Computed values

Compound  Space group  Functional  Mean electron mass [m_e]
tetragonal lithium aluminum selenide  P-4m2, #115  DFT (LDA)  0.19